1. reaction ScI3* + SiH3* → ScI2* + SiH3I* on Sc/Si-terminated ScSi(010) (axes c < a < b): rev-vdW-DF2 (remark: this method missed its lab check; the barrier may be too low, as DFT didn't follow the whole path; the path's real top is probably higher; only an estimate, as no saddle converged; the top lies below the separated reactants or products) activation barrier from the separately adsorbed reactants 1.07 eV
2. zircon-type HfSiO4, Co dopant on a Hf site, charge -3, spin 1, about C2v symmetry, nucleus: Si with 4 O at 1.60 to 1.64 Å, 3.48 Å from the atom with the most spin, mean of 2 alike: HSE (remark: the isotropic part lacks core polarization) isotropic ²⁹Si hyperfine coupling a -1.63 MHz, axial ²⁹Si hyperfine coupling b (A∥ = a + 2b) -0.39 MHz
3. amorphous In-Ga-Zn-O (In:Ga:Zn = 10:1:1), O atom (bonded to 4 In; 3.52 Å from the defect) at interstitial H (charge -1; as H on metal; nearest metals Zn at 1.8 Å, In at 1.9 Å, In at 2.9 Å, In at 3.3 Å and In at 3.4 Å): LAK on r2SCAN geometries (remark: such values missed their lab check; a learned potential made the glass; the structure isn't a minimum in HSE06; usually not the lowest form at this charge) quadrupole coupling C_Q of ¹⁷O -2.65 MHz
4. gaseous Fe(C4H6)(CO), name: (butadiene)(carbonyl)iron: binary-encounter-Bethe (BEB) theory on Hartree-Fock orbitals with an ωB97M-V threshold (remark: not checked against measurements; spin-contaminated) electron-impact ionization rate coefficient (Maxwellian electrons, kT = 2 eV) 8.4e-16 m³/s, electron-impact ionization rate coefficient (Maxwellian electrons, kT = 3 eV) 4.5e-15 m³/s
5. Hf0.5Zr0.5O2, tetragonal, S.G. P42/nmc, cation sites 3.12% Ca and 3.12% W, unstressed, disorder represented by a single Hf15Zr15CaWO64 quasirandom cell: r2SCAN+rVV10 (remark: this method missed its lab check; linear only in small fields) mean static permittivity (at fixed strain) 52.7, lowest principal static permittivity (at fixed strain) 19.9, middle principal static permittivity (at fixed strain) 61.4, highest principal static permittivity (at fixed strain) 76.8
6. AlI3 adsorbed on the Al-terminated Ni2Al3(10-11) surface: detailed balance with unit sticking on optB88-vdW//rev-vdW-DF2 (remark: the same calculation in rev-vdW-DF2 missed its lab check on binding energies; some starts fell apart, so it may be short-lived) log10 of the desorption rate constant in s⁻¹ (200 °C) -14.2, log10 of the desorption rate constant in s⁻¹ (300 °C) -8.8, log10 of the desorption rate constant in s⁻¹ (400 °C) -5.0
7. amorphous In-Zn oxide (In:Zn = 2:1), O atom (bonded to 3 In and 1 Zn; 2.22 Å from the defect) at interstitial H (charge -1; as a hydroxyl; nearest metals Zn at 2.2 Å, In at 2.3 Å, In at 2.4 Å, In at 2.6 Å and Zn at 2.7 Å): HSE06 on r2SCAN geometries (remark: such values missed their lab check; a learned potential made the glass; it may ionize in a larger cell; metals trap two of the electrons, and in HSE06 such forms are almost never as stable as charge +1; includes a lasting rearrangement of the glass) quadrupole coupling C_Q of ¹⁷O 4.16 MHz
8. Ru(EtCp)(dmpd) adsorbed on Ru(0001) precovered with 7.5 CO per nm², 1.59 nm² cell, dmpd: 2,4-dimethylpentadienyl: rev-vdW-DF2 (remark: this method missed its lab check on clean surfaces) adsorption energy (negative if bound) -1.89 eV, change in adsorption energy from the clean surface (positive if weaker) -0.39 eV
9. Ge interstitial in a-TiN, atom relaxed after insertion at the largest voids, unweighted mean over sites: RPBE on r2SCAN geometries (remark: not checked against measurements; a learned potential made the glass; the glass settled further at some sites) solution energy (against bulk Ge) 1.27 eV
10. interstitial Ag in organosilicate glass (SiCOH) with a CH3/Si ratio of 2/3, charge state -1, averaged over the lowest-energy site in each cell: r²SCAN (remark: this method missed its lab check; the glass is a bond-switching model) distance from Ag to its nearest atom 1.65 Å
11. amorphous oxide of Ga and Zn in the atomic ratio 1:1, O atom (neighbours Ga at 1.83 Å (which has 4 O), Ga at 1.86 Å (4 O), Zn at 2.03 Å (4 O)), sample 6, generated by quenching, no defect introduced, smeared by 1 eV, energy axis anchored to the peak position measured for ZnO: r2SCAN with half a core hole (remark: such values missed their lab check; a learned potential made the glass) onset of the O K-edge absorption (where the cross-section reaches 0.25 Mb) 532.38 eV, centroid of the O K-edge absorption (over 528 to 548 eV) 539.25 eV, peak energy of the O K-edge absorption (1st of 3 peaks) 536.0 eV, peak energy of the O K-edge absorption (2nd of 3 peaks) 539.1 eV, peak energy of the O K-edge absorption (3rd of 3 peaks) 547.0 eV
12. aqueous cleavage of the Si-P bond of Si(OH)3-PH2 (a cluster model of phosphorus-doped silicon) by HF, 3 added explicit waters, c(etchant) = 1 mol/L, along the associative path: ωB97M-V/C-PCM//B3LYP-D4 (remark: this method missed its lab check) Gibbs energy barrier at 25 °C (largest rise from the reactants or any minimum reached first) 70.7 kJ/mol, log10 of the Eyring rate per bond in s⁻¹ (25 °C, 1 mol/L of etchant) 0.4
13. orthorhombic Si2CN4 (space group Aea2), Sr dopant on a Si site: DD-RSH-CAM transition level above valence band (-1/-2) 2.91 eV, transition level below conduction band (-1/-2) 4.55 eV
14. F/Al(110) at a coverage of 1.1 atoms/nm², recoil ejection of F from the surface, outermost F atom with 1 F-Al bond to the surface, 6.581 eV recoil along the outward surface normal, 0.90 nm² cell, 0 K, single trajectory: r2SCAN molecular dynamics (remark: the fragment may still share charge with the slab where its flight was stopped) greatest force pulling the F back 3.42 eV/Å, rise of the F at the greatest force 0.36 Å, angle of its flight from the normal (as the F comes clear) 0 degrees, kinetic energy of its lateral motion (as the F comes clear) 0.00 eV, kinetic energy of the slab (as the F comes clear) 0.11 eV, largest displacement in the slab (as the F comes clear) 0.94 Å
15. aqueous cleavage of the Ge-O bond of Ge(GeH3)3-OH (a cluster model of germanium) by F⁻, 3 added explicit waters, c(etchant) = 1 mol/L, along the associative path: r2SCAN-D4/SMD//B3LYP-D4 (remark: this method missed its lab check; rough, as its top isn't a saddle) log10 of the Eyring rate per bond in s⁻¹ (25 °C, 1 mol/L of etchant) 0.0
16. hydrogen-terminated silicon (110) with one Si-H bond per top-layer atom, etch step (*Si)(*SiH)2SiBr + HBr(g) → (*SiH)2SiBr2 + *SiH (HBr breaking the Si-Si back bond), periodic slab with a lateral area of 1.25 nm²: r2SCAN+rVV10 change in the cell's outward dipole (at the transition state, from the surface before the step) -0.03 e Å, Hirshfeld charge of the reacting Br atom (at the transition state) 0.19 e, Hirshfeld charge of the reacting H atom (at the transition state) 0.05 e, change in the cell's outward dipole (with the products adsorbed, from the surface before the step) -0.12 e Å
17. reaction Rh(CH2CHCHCH2)(Cp)* → Rh(CH2CHCHCH)(Cp)* + H* on Rh(100): rev-vdW-DF2 (remark: this method puts whole depositions too far uphill; an adsorbate's ring lies on the surface, and has nearly left its metal) reaction energy (each species adsorbed separately) -0.36 eV
18. amorphous oxide of In and Zn in the atomic ratio 1:1, Zn atom (bonded to 4 O; 3.56 Å from the defect) at interstitial H (charge -1; as H on metal; nearest metals In at 1.8 Å, In at 1.9 Å, Zn at 2.9 Å, Zn at 3.0 Å and Zn at 3.2 Å): r²SCAN (remark: such values missed their lab check; a learned potential made the glass; usually not the lowest form at this charge) quadrupole coupling C_Q of ⁶⁷Zn 23.4 MHz, field-gradient asymmetry η 0.55
19. hexagonal Pd2Si (space group P-62m), diffusion of interstitial He, slowest direction, parallel to [001]: r2SCAN+rVV10 + harmonic transition-state theory on rescaled r2SCAN geometries and vibrations (remark: not checked against measurements) log10 of the diffusivity in m²/s (100 °C) -33.2, log10 of the diffusivity in m²/s (400 °C) -20.9, log10 of the diffusivity in m²/s (800 °C) -15.2, activation energy of diffusion (Arrhenius slope at 400 °C) 2.04 eV, log10 of the diffusion prefactor D0 in m²/s (400 °C) -5.6
20. otherwise clean InN(10-10) surface, reaction C2H5* + H* → C2H6(g) (recombinative desorption) at two bonded surface atoms (In-C2H5 and N-H), 1.61 nm² slab cell: RPBE//r2SCAN+rVV10 (remark: r2SCAN+rVV10 missed its lab check on barriers) activation barrier 2.32 eV, reverse barrier (from the adsorbed products) 1.17 eV
21. MgZnSe2 (space group P-4m2), Ru on Zn's site, an ordered alloy: HSE emission width at 300 K (hole capture at charge -1) 0.27 eV
22. amorphous In-Ga-Zn-O (In:Ga:Zn = 1:1:2), O atom (bonded to 1 In, 1 Ga and 2 Zn; to 1 In, 1 Ga and 1 Zn without the defect; 2.80 Å from the defect) at interstitial H (charge +1; as a hydroxyl; nearest metals Zn at 2.4 Å, Zn at 2.4 Å, Zn at 2.5 Å, In at 2.7 Å and Zn at 2.8 Å): r²SCAN (remark: such values missed their lab check; a learned potential made the glass; includes a lasting rearrangement of the glass) quadrupole coupling C_Q of ¹⁷O 2.06 MHz, field-gradient asymmetry η 0.89
23. bare (110) surface of NiAl, ordered monolayer of the alkyne C10H18 (R-C≡CH → RCC* + ½ H2, R = octyl), areal density 4.33 nm⁻², 1-molecule supercell: rev-vdW-DF2 (remark: not checked against measurements) reaction energy per molecule (from the uncoated surface and the gas, negative if favourable) -1.88 eV, reaction energy per area (from the uncoated surface and the gas, negative if favourable) -8.1 eV/nm², work function of the uncoated surface 4.97 eV
24. reaction NiCp(NO)* → Ni(NO)* + (Cp)* on Ni-terminated δ-Ni2Si(100) (axes b < a < c) precovered with 2.9 N(CH3)2 per nm², simulation cell of 1.05 nm² in the surface plane: rev-vdW-DF2 (remark: this method missed its lab check on clean surfaces' barriers; the layer rearranges into a higher form than its reference, and a lower one may exist; an adsorbate's ring lies on the surface, and has nearly left its metal; the barrier may be too high, as the path starts above the reactants' lowest state; a lower path, on which other bonds change too, may exist) activation barrier from the adsorbed reactant 1.41 eV
25. monoclinic ZrO2 (space group P21/c), Cl dopant on an O site next to a N dopant on an O site, charge +1, spin 1/2, on the O site with 3 Zr at a mean 2.09 Å and the O site with 3 Zr at a mean 2.09 Å, about C1 symmetry, nucleus: O with 3 Zr at 2.10 to 2.13 Å, 2.72 Å from the atom with the most spin: DD-PBE0 on HSE06 geometries (remark: this charge is never the stable one) isotropic ¹⁷O hyperfine coupling a -17.6 MHz, axial ¹⁷O hyperfine coupling b (A∥ = a + 2b) -6.45 MHz, quadrupole coupling eQVzz/h of ¹⁷O 1.52 MHz, net spin on the atom (in its Voronoi cell) 0.040 electrons
26. conversion of Al(CH3CH(CH2)CH3)Cl(ad) to AlCl(ad) + CH3CH(CH2)CH3(ad) on the mixed Al/Ru termination of RuAl(110): harmonic transition-state theory on RPBE//rev-vdW-DF2 log10 of the forward rate constant in s⁻¹ (200 °C) 9.0, log10 of the forward rate constant in s⁻¹ (300 °C) 9.6, log10 of the forward rate constant in s⁻¹ (400 °C) 10.0, log10 of the backward rate constant in s⁻¹ (300 °C, per site at unit coverages) 8.3
27. free-standing HfO2 slab (parent phase: monoclinic P21/c, orientation: (001), cation layers: 6), (2×1) surface supercell, unpassivated, 2 Sm_Hf + 1 V_O per 53 Å², dopants in the top cation layer: one-shot HSE06 on r2SCAN+rVV10 orbitals and geometries (remark: not checked against measurements; includes a lasting rearrangement of the host; the k-mesh can miss a band edge; 4f levels left out) ionisation energy (face near the dopants) 6.78 eV, ionisation energy (far face) 8.16 eV, electron affinity (face near the dopants) 1.80 eV, electron affinity (far face) 3.18 eV, calculated band gap (counting any surface states) 4.98 eV
28. cubic Ga3AlP4 (space group P-43m), vanadium dopant on an Al site, atomically ordered alloy: r²SCAN Bader charge of the V atom (defect charge +1) 1.37 e, Bader charge of the V atom (defect charge 0) 1.31 e, Bader charge of the V atom (defect charge -1) 1.19 e
29. MgF2(110) surface, reaction Mg(tfac)* + F* → Mg vacancy + MgF(tfac)(g) (tfac = trifluoroacetylacetonate) at a top Mg atom (originally bonded to 5 F), lateral cell area of 1.58 nm²: r2SCAN+rVV10 (remark: not checked against measurements) desorption energy of the etch product 5.90 eV
30. In2O3 in the amorphous phase, O atom (of a hydroxyl; neighbours In at 2.16 Å (which has 6 O), In at 2.19 Å (5 O), In at 2.63 Å (6 O); H at 0.978 Å; 0.98 Å from the defect) at two interstitial H from a split H2 (charge 0; as one H on metal and a hydroxyl; the metals nearest to either H are In at 1.9 Å, In at 2.1 Å, In at 2.6 Å, In at 2.6 Å and In at 3.1 Å): LAK on r2SCAN geometries (remark: such values missed their lab check; a learned potential made the glass; includes a lasting rearrangement of the glass; the sign means little, as η is near 1) quadrupole coupling C_Q of ¹⁷O -5.49 MHz, field-gradient asymmetry η 0.84
31. Si3H8* → SiH3SiH2* + SiH3* on silicon-terminated tetragonal WSi2(112) with 9.6 preadsorbed CO/nm², simulation cell of 1.24 nm² in the surface plane: harmonic transition-state theory on rev-vdW-DF2 (remark: this method missed its lab check on clean surfaces' barriers; the surface itself rearranges; the layer rearranges into a lower form than its reference; the layer has a lower arrangement that the search missed; counts from the reactant's rearranged layer; the search may have missed a lower arrangement of the layer; may include a further rebuilding of the surface; the layer is metastable; a lower path may have been missed; no saddle, and the path may rise further) log10 of the forward rate constant in s⁻¹ (200 °C) -15.4, log10 of the forward rate constant in s⁻¹ (300 °C) -10.3, log10 of the forward rate constant in s⁻¹ (400 °C) -6.7
32. gaseous Ni(CO)3(NH3), name: amminetricarbonylnickel: CCSD(T)//ωB97X-D3(BJ) (remark: not checked against measurements; a large triples correction) vertical ionization energy 7.90 eV, adiabatic ionization energy 7.49 eV